- orthorhombic O3 Pt1 Sr1 [Cmcm, #63]: DFT (r2SCAN) electron effective mass 1.31 m_e
- orthorhombic O8 Pb1 Si1 Sn2 [Cmmm, #65]: DFT-PBEsol bulk modulus 193 GPa
- In2AlN3 [I-4m2], +0.75% biaxial strain in the (001) plane: DFT (r2SCAN) calculated band gap 0.87 eV
- ZrTe [P-6m2]: DFT-PBEsol (remark: without LO-TO splitting) highest zone-center phonon 211 cm-1